When triclinic Sr16Mn8O29 (space group P1, triclinic) is calculated with r²SCAN+U, the elastic constant (C45) is 4.0 GPa, the elastic constant (C46) is -0.2 GPa and the elastic constant (C56) is 0.6 GPa.